Simulation summary

When intermetallic Au₂Ag₈InSn (Cm) is calculated with AM05 (remark: doubtful: it includes the strain energy of another functional's geometry), the mixing energy relative to AuAg₄Sn and AuAg₄In in the Amm2 structure is 0.076 meV/atom.